With r2SCAN, we obtain for nitrogen vacancy near the SiO2/GaN(1-100) interface (3.3 Å into the GaN from interface 1, total charge +1, reaction: the N vacancy + H2 → 2 H on its cations) (remark: one path at one site in one model; not checked against measurements) an Ea (forward) of 0.13 eV, a reverse energy barrier of 1.14 eV and an energy change of the reaction (products minus reactants) of -1.00 eV.
Calculations on a Zn-for-Y substitution in C-type Y2O3 (charge -2, spin 1/2, on the Y site with 6 O at a mean 2.28 Å, about C1 symmetry, nucleus: Y with 6 O at 2.25 to 2.36 Å, 3.15 Å from the atom with the most spin) with HSE06 (remark: this charge is never the stable one; the isotropic part lacks core polarization) yield an A_iso(⁸⁹Y) of -18.4 MHz and a ⁸⁹Y dipolar hyperfine coupling constant T (A∥ = A_iso + 2T) of -2.30 MHz.
With r2SCAN ΔSCF on r2SCAN+rVV10 geometries, we obtain for a surface Al atom (bonded to 3 N and F; 1.8 Å below the adsorbate-free surface's top heavy atom) beside intact adsorbed EtSH on AlN(0001) slab with three F adatoms per four first-layer Al atoms (coverage 1.00 × 10¹⁴ cm⁻²) (remark: its lab check passed, but had no case like this; the slab has an unscreened polarization field; the slab's own field lowers the top's lines by roughly 0.55 eV against the substrate's; a bond of the surface opens) a XPS chemical shift of Al 2p3/2 from the substrate component of 0.85 eV and an initial-state Al 2p3/2 chemical shift referenced to the substrate signal of 0.56 eV.
Calculations on the aqueous cleavage of the Si-N bond of Si(OH)2F-NHSiH3 (a cluster model of silicon nitride) by two HF (3 further explicit waters, etchant at 1 mol/L, its parts already together, associative path) with LC-ωPBE-D3(BJ)/SMD//B3LYP-D4 (remark: this method missed its lab check; the change with temperature is unreliable; ωB97M-V's Si-N barriers are far below those from measured etch rates) yield a log10 k (Eyring, per bond, k in s⁻¹, 80 °C, 1 M preassociated etchant) of 4.6.